Calculated properties

GGA-PBEsol predicts that B_Si at the (114)[1-10] symmetric tilt grain boundary in C11b WSi2 (Γ = 1/0.82 atoms/nm²) (remark: not checked against measurements) has a minimum segregation energy over all sites, relative to a substitutional site in bulk WSi2 (negative if bound) of -1.19 eV.

rev-vdW-DF2 with HSE06 band edges gives a Sb_Mo center in α-molybdenum ditelluride (μi = μi(pure element) for every species) (remark: not checked against measurements) a formation energy (EF = Eg/2) of 3.06 eV and a stable charge state q at midgap EF of -1 e.

GGA-PBEsol predicts that the band of the rock of CH3 bonded to N (the 2nd highest in wavenumber of 3 such; one mode per cell) at the reacting site after the step SiMe3(NMe2) → SiMe3* + NMe2* on bare (0001) surface of α-Al2O3 (cell area 1.4 nm²) (remark: not checked against measurements; the product may have lower forms) has an absolute IR intensity A per cell (E-field perpendicular to the surface) of 2.7 km/mol.

ωB97M(2)//PBE0-D3(BJ) predicts that the gas-phase reaction Y(OtBu)3 → Y(OH)(OtBu)2 + Me2C=CH2 (remark: not checked against measurements) has an enthalpy of activation at 298 K (one step) of 276.3 kJ mol⁻¹.